With r²SCAN, we obtain for La2AsSe (#123) an atomic volume of 29.1 Å³/atom.
Calculations on Pt4Se (#114) with LDA (remark: doubtful: it includes the strain energy of another functional's geometry) yield a ΔH_f of 0.26 eV per atom.
Calculations on Sr4CaS5 (#139) with MS2 yield a hole effective mass (harmonic mean over directions) of 0.577 m_0.
With HSE, we obtain for PbLaAgS2Se (#63) a calculated E_g of 2.27 eV.
With vdW-DF-C09, we obtain for InHSe (#2) a ΔH_f of -0.33 eV per atom.
With vdW-DF2, we obtain for NaBa4Ta3O12 (#229) a calculated E_g^dir of 3.236 eV.
With PBEsol+DMFT, we obtain for MgNi2Al (#123) a largest paramagnetic-state d-shell local moment at long times of 0.062 μB, a maximum instantaneous local moment of a d shell of 0.906 μB and a quasiparticle mass renormalization of 1.211.
Calculations on C6H18Cr2N12 (#148) (uniaxial [1-100] strain of +1.6%, laterally clamped) with r²SCAN yield a magnetic moment of 0.16 μB/atom.